First-principles data

r2SCAN gives an O atom (bonded to 2 Ga and 1 Zn at 1.84 to 1.92 Å) in a-Ga-Zn-O (cation ratio Ga:Zn = 5:1) (pristine, quenched model 5) (remark: such values missed their lab check; a learned potential made the glass) a ¹⁷O NMR quadrupolar coupling parameter C_Q of 4.76 MHz and an EFG asymmetry parameter η of 0.58. DD-RSH-CAM gives a cerium atom occupying a gallium lattice site in cubic gallium phosphide (remark: less sure for a partly filled d or f shell; not checked against measurements) a (+/0) level relative to the valence band maximum of 0.37 eV and a (+/0) level's depth below the conduction band minimum of 1.94 eV. LAK on r2SCAN geometries predicts that an In atom (bonded to 6 O; 3.78 Å from the defect) at an O vacancy holding one H (charge +1; as H on metal; the missing O was bonded to 2 Ga and 2 Zn; nearest metals Zn at 1.7 Å, Ga at 1.9 Å, Ga at 2.3 Å, Zn at 2.4 Å and Ga at 3.4 Å) in amorphous In-Ga-Zn oxide (In:Ga:Zn = 1:3:2) (remark: such values missed their lab check, which had only other elements; a learned potential made the glass) has a nuclear quadrupole interaction constant C_Q(¹¹⁵In) of -229 MHz. r2SCAN predicts that an O vacancy capturing one H in amorphous In-Ga-O (In:Ga = 1:5) (total charge -1, r(H–In) = 1.68 Å, r(H–Ga) = 2.17 Å, r(H···O) = 2.46 Å to the nearest O) (remark: a learned potential made the glass; this method's wavenumbers just missed their lab check) has a harmonic ν_max of H of 1933 cm-1 and a q_Bader(H) of -0.34 e.